Simulation summary

[HSE] SrAl12O19 (P63mc): computed minimum vertical gap between the valence and conduction bands = 6.54 eV, computed Eg^SOC = 6.54 eV [measured: SrAl12O19 (magnetoplumbite, P63/mmc): band gap = 7.6 eV (approximate)]